- amorphous In-Zn-O with In:Zn = 1:3, Zn atom (bonded to 4 O; 3.45 Å from the defect) at an O vacancy (charge 0; the missing O was bonded to 2 In and 1 Zn; nearest metals Zn at 1.2 Å, In at 1.9 Å, In at 2.1 Å, Zn at 3.2 Å and Zn at 3.4 Å): LAK on r²SCAN geometries (remark: such values missed their lab check; a learned potential made the glass) nuclear quadrupole coupling constant C_Q of ⁶⁷Zn 12.6 MHz
- amorphous Ga-Zn-O with Ga:Zn = 1:5, Zn atom (bonded to 4 O; to 5 O without the defect; 2.79 Å from the defect) at interstitial H (charge +1; as a hydroxyl; nearest metals Zn at 2.4 Å, Zn at 2.4 Å, Zn at 2.5 Å, Zn at 2.6 Å and Zn at 2.8 Å): LAK on r²SCAN geometries (remark: such values missed their lab check; a learned potential made the glass; includes a lasting rearrangement of the glass) nuclear quadrupole coupling constant C_Q of ⁶⁷Zn 27.8 MHz
- amorphous In-Zn-O with In:Zn = 1:5, Zn atom (bonded to 4 O; 2.97 Å from the defect) at interstitial H (charge +1; as a hydroxyl; nearest metals Zn at 2.3 Å, Zn at 2.4 Å, Zn at 2.8 Å, Zn at 2.8 Å and Zn at 2.8 Å): r²SCAN (remark: such values missed their lab check; a learned potential made the glass) nuclear quadrupole coupling constant C_Q of ⁶⁷Zn 12.3 MHz, EFG asymmetry parameter η 0.88
- amorphous Ga-Zn-O with Ga:Zn = 1:2, Zn atom (bonded to 4 O; to 3 O without the defect; 2.68 Å from the defect) at interstitial H (charge -1; as a hydroxyl; nearest metals Ga at 2.4 Å, Zn at 2.5 Å, Zn at 2.5 Å, Zn at 2.7 Å and Zn at 2.7 Å): LAK on r²SCAN geometries (remark: such values missed their lab check; a learned potential made the glass; metals trap two of the electrons, and in HSE06 such forms are almost never as stable as charge +1; includes a lasting rearrangement of the glass) nuclear quadrupole coupling constant C_Q of ⁶⁷Zn 24.9 MHz
- amorphous Ga-Zn-O with Ga:Zn = 1:1, Zn atom (bonded to 5 O; to 4 O without the defect; 2.54 Å from the defect) at an O vacancy holding two H (charge +2; as one H on metal and a hydroxyl; the missing O was bonded to 2 Ga and 1 Zn; nearest metals Ga at 1.9 Å, Ga at 1.9 Å, Ga at 3.5 Å, Zn at 3.8 Å and Ga at 3.8 Å): r²SCAN (remark: such values missed their lab check; a learned potential made the glass; includes a lasting rearrangement of the glass) nuclear quadrupole coupling constant C_Q of ⁶⁷Zn 20.8 MHz, EFG asymmetry parameter η 0.21
- amorphous In-Zn-O with In:Zn = 1:2, Zn atom (bonded to 4 O; 2.50 Å from the defect) at interstitial H (charge -1; as a hydroxyl; nearest metals Zn at 2.5 Å, Zn at 2.5 Å, In at 2.7 Å, In at 2.9 Å and Zn at 3.0 Å): HSE06 on r²SCAN geometries (remark: such values missed their lab check; a learned potential made the glass; it may ionize in a larger cell; metals trap two of the electrons, and in HSE06 such forms are almost never as stable as charge +1; includes a lasting rearrangement of the glass) nuclear quadrupole coupling constant C_Q of ⁶⁷Zn 18.2 MHz
- amorphous In-Ga-Zn-O (In:Ga:Zn = 1:1:4), Zn atom (bonded to 4 O at 1.93 to 2.08 Å), defect-free, melt-quenched sample 5: HSE06 on r²SCAN geometries (remark: such values missed their lab check; a learned potential made the glass) nuclear quadrupole coupling constant C_Q of ⁶⁷Zn -17.6 MHz
- amorphous In-Ga-Zn oxide (In:Ga:Zn = 1:3:6), Zn atom (bonded to 4 O; 3.01 Å from the defect) at interstitial H (charge -1; as a hydroxyl; nearest metals Zn at 2.4 Å, In at 2.6 Å, Ga at 2.6 Å, Ga at 2.6 Å and Zn at 2.7 Å): HSE06 on r²SCAN geometries (remark: such values missed their lab check; a learned potential made the glass; metals trap two of the electrons, and in HSE06 such forms are almost never as stable as charge +1) nuclear quadrupole coupling constant C_Q of ⁶⁷Zn 19.0 MHz
- amorphous In-Zn-O with In:Zn = 2:1, Zn atom (neighbours O at 1.89, 2.06 and 2.08 Å; H at 1.74 Å; nearest metal Zn at 2.94 Å; 1.74 Å from the defect) at an O vacancy holding two H (charge +2; as one H on metal and a hydroxyl; the missing O was bonded to 1 In and 2 Zn; nearest metals Zn at 1.7 Å, In at 2.1 Å, Zn at 2.5 Å, In at 3.4 Å and In at 3.5 Å): LAK on r²SCAN geometries (remark: such values missed their lab check; a learned potential made the glass) nuclear quadrupole coupling constant C_Q of ⁶⁷Zn -16.7 MHz, EFG asymmetry parameter η 0.54
- amorphous In-Ga-Zn-O (In:Ga:Zn = 2:1:3), Zn atom (bonded to 4 O; 3.68 Å from the defect) at an O vacancy (charge +2; the missing O was bonded to 2 Ga and 2 Zn; nearest metals Ga at 2.1 Å, Zn at 2.2 Å, Zn at 2.4 Å, Ga at 2.4 Å and Zn at 3.2 Å): HSE06 on r²SCAN geometries (remark: such values missed their lab check; a learned potential made the glass) nuclear quadrupole coupling constant C_Q of ⁶⁷Zn 16.7 MHz
- amorphous Ga-Zn-O with Ga:Zn = 2:1, Zn atom (bonded to 4 O at 1.89 to 1.99 Å), defect-free, melt-quenched sample 4: HSE06 on r²SCAN geometries (remark: such values missed their lab check; a learned potential made the glass) nuclear quadrupole coupling constant C_Q of ⁶⁷Zn 19.1 MHz